Simulation summary

| compound | space group | system | functional | remark | reciprocal of the direction-averaged inverse hole effective mass [m_e] |
|---|---|---|---|---|---|
| monoclinic ordered Hf₀.₇₅Ti₀.₂₅S₂ | P2/m, #10 | - | r2SCAN+D3(BJ) | - | 0.708 |
| Zn2SiGeN4 | Pc | - | DFT-PBEsol | - | 1.036 |
| trigonal ordered Sc₃Ga₀.₅Al₁.₅BN₆ | P31m, #157 | - | DFT-PBEsol | doubtful | 3.173 |
| β-Sn3N4 | P63/m | - | DFT-PBE | doubtful | 3.315 |
| 4H-SnS₂ | P6₃mc, #186 | two-dimensional structure, 1 layer | PBEsol+D3 | - | 0.414 |
| orthorhombic SiC₂O₆ | C222, #21 | - | PBE+D3 | doubtful | 2.419 |
| ordered Hf₀.₇₅Zr₀.₂₅Se₂ | - | two-dimensional structure | rev-vdW-DF2 | - | 0.180 |
| ordered PtSe₀.₇₅S₀.₂₅Te | - | two-dimensional structure | DFT-PBE | - | 1.039 |
| Ba2ZnBiSb | Ima2 | - | LDA (VWN) | doubtful: the gap is so narrow that the bands may be inverted | 0.191 |
| 2H-GaS | - | - | PBE+D3(BJ) | - | 0.389 |
| monoclinic ordered Sn₀.₅Ge₀.₅Bi₂Te₄ | C2/m, #12 | - | vdW-DF-C09 | - | 0.080 |
| rhombohedral ordered In₁.₅Al₀.₅O₃ | R3, #146 | - | mBJ | doubtful | 3.089 |
| orthorhombic BN | Fmm2, #42 | two-dimensional structure, 2 layers | rev-vdW-DF2 | - | 0.677 |
| triclinic ordered Al₀.₆₂₅In₀.₁₂₅Ga₀.₂₅P₀.₇₅As₀.₂₅ | P1, #1 | - | r2SCAN+rVV10 | - | 0.341 |
| rhombohedral NaTaO₃ | R-3, #148 | - | BLYP | doubtful | 2.442 |
| rhombohedral ordered ScAl₀.₅In₀.₅O₃ | R3, #146 | - | LAK | - | 1.696 |